First-principles data

AM05 predicts that NiCuAl₂ (#160) (same cell size and shape as AgCuAl₂) (remark: doubtful) has a ⟨v_F⟩ of 4.847 10⁵ m/s.
PBE+U predicts that MgGd2Ni2 (P4/mbm) has a largest local spin magnetic moment μ_spin of 6.970 μB.